1. Cd2BaSb2 (No. 164): r²SCAN formation energy from the elements -0.70 eV/atom
2. Bi2SnZnCs4Te2 (No. 5): HSE06 formation energy from the elements -0.64 eV/atom
3. CdSrO2 (No. 59): r²SCAN formation energy from the elements -2.11 eV/atom
4. Li2PdPtBe4 (P4/mmm): r²SCAN formation energy from the elements -0.40 eV/atom
5. CaCu2NiV2O10H2 (No. 4): r²SCAN formation energy from the elements -1.88 eV/atom
6. TiAlTe (No. 129): optB86b-vdW formation energy from the elements -0.46 eV/atom
7. CuBiO2 (No. 61): r²SCAN+U formation energy from the elements -0.96 eV/atom
8. calcium sulfate (CaSO4) (No. 92): r²SCAN+rVV10 formation energy from the elements -2.41 eV/atom; vs experimental value: CaSO4 (anhydrite, Cmcm): formation enthalpy -2.4779 eV/atom (298 K)
9. ordered Dy5Se5.5S1.5 (No. 10): r²SCAN+rVV10 formation energy from the elements -2.23 eV/atom
10. V4CN2 (No. 65): r²SCAN formation energy from the elements -0.98 eV/atom
11. Sr7BaSi4O16 (No. 1): r²SCAN formation energy from the elements -3.29 eV/atom
12. ZnAg2GeTe4 (No. 156): HSE06+D3 formation energy from the elements -0.07 eV/atom
13. Al2MgSiAs4 (No. 121): r²SCAN formation energy from the elements -0.52 eV/atom
14. GaCuI4 (No. 82): LDA formation energy from the elements -0.35 eV/atom
15. MoZr2 (No. 164): r²SCAN+D4 formation energy from the elements 0.07 eV/atom
16. Hf6Al6Ga6ScLa6Ca6SbO48 (No. 148): r²SCAN formation energy from the elements -3.28 eV/atom